DFT results

Na4CdN2 (sodium cadmium nitride) (R-3m) by rMS-RPBEl (remark: doubtful) → direction-averaged hole mass mh (harmonic mean) 2.544 m₀
RbSnH2 (C2) by GGA-PBEsol (remark: doubtful) → direction-averaged hole mass mh (harmonic mean) 1.366 m₀
Cs5RbAu4I2 (cesium rubidium gold iodide) (C2/m) by r²SCAN (remark: doubtful) → direction-averaged hole mass mh (harmonic mean) 1.320 m₀
Pb2GeO4 (lead orthogermanate) (P1) by rVV10 → direction-averaged hole mass mh (harmonic mean) 1.632 m₀, G_Hill 21.42 GPa, isotropic Young's modulus in the Voigt–Reuss–Hill (VRH) scheme 52.85 GPa, Poisson's ratio (Voigt–Reuss–Hill average) 0.234, polycrystalline longitudinal elastic wave velocity vl 2.824 km s⁻¹
CaCd2ZnTe4 (calcium cadmium zinc telluride) (R3m) by r²SCAN → direction-averaged hole mass mh (harmonic mean) 0.439 m₀
CsRbAu2H6 (cesium rubidium gold hydride) (I-4m2) by optPBE-vdW → direction-averaged hole mass mh (harmonic mean) 0.533 m₀, G_Hill 8.40 GPa, isotropic Young's modulus in the Voigt–Reuss–Hill (VRH) scheme 21.12 GPa, ω_max(Γ) of the simulation cell 1929 cm^-1, ΔE_mix vs. I4/mmm CsAuH3 and I4/mmm RbAuH3 4.517 meV per atom, Poisson's ratio (Voigt–Reuss–Hill average) 0.257
TlKTeSe4 (Cm) by HLE16 (remark: doubtful) → direction-averaged hole mass mh (harmonic mean) 1.185 m₀
Cu2GaScS4 (copper gallium scandium sulfide) (I-42m) by MVS → direction-averaged hole mass mh (harmonic mean) 1.409 m₀
MgBi2O6 (C2/m) by HLE16 (remark: doubtful) → direction-averaged hole mass mh (harmonic mean) 5.848 m₀
LaCoH6 (lanthanum cobalt hydride) (R-3m) by GGA-PBEsol (remark: doubtful) → direction-averaged hole mass mh (harmonic mean) 3.313 m₀
Zr2Pt2GeSn (R3m) by WC → direction-averaged hole mass mh (harmonic mean) 0.426 m₀
NbInTlCsTe4 (I222) by GGA-PBEsol → direction-averaged hole mass mh (harmonic mean) 0.447 m₀, G_Hill 5.74 GPa, isotropic Young's modulus in the Voigt–Reuss–Hill (VRH) scheme 15.43 GPa, ω_max(Γ) of the simulation cell 269.4 cm^-1, ΔE_mix vs. I-42m CsTl2NbTe4 and I-42m CsIn2NbTe4 -2.876 meV per atom, Poisson's ratio (Voigt–Reuss–Hill average) 0.345
Na5H4F (R-3m) by mTASK → direction-averaged hole mass mh (harmonic mean) 3.840 m₀
MgSnF6 (magnesium hexafluorostannate) (Fm-3m) by optB88-vdW (remark: doubtful) → direction-averaged hole mass mh (harmonic mean) 3.016 m₀
InCdF3 (indium cadmium fluoride) (Pm-3m) by LDA → direction-averaged hole mass mh (harmonic mean) 1.749 m₀
Ca4B2O6BrCl (P3m1) by HLE16 → direction-averaged hole mass mh (harmonic mean) 1.685 m₀
Bi2Ba2O2Se3 (C2/m) by r²SCAN (remark: doubtful) → direction-averaged hole mass mh (harmonic mean) 0.639 m₀
Zn3SeTe2 (P63mc) by r2SCAN+D4 → direction-averaged hole mass mh (harmonic mean) 0.279 m₀
SrPbF6 (strontium hexafluoroplumbate) (P312) by MS2 (remark: doubtful) → direction-averaged hole mass mh (harmonic mean) 6.383 m₀
AlGa2Y2BAs6 (C2) by GGA-PBEsol (remark: doubtful) → direction-averaged hole mass mh (harmonic mean) 1.437 m₀
YAlWO6 (yttrium aluminum tungsten oxide) (P312) by mBEEF → direction-averaged hole mass mh (harmonic mean) 1.921 m₀
Rb2AgNbO4 (rubidium silver niobium oxide) (I-42m) by TM → direction-averaged hole mass mh (harmonic mean) 1.955 m₀
HgCs2Br3Cl (Cm) by LDA (remark: doubtful) → direction-averaged hole mass mh (harmonic mean) 1.914 m₀
YRa2SbO6 (Fm-3m) by GGA-PBEsol (remark: doubtful) → direction-averaged hole mass mh (harmonic mean) 1.456 m₀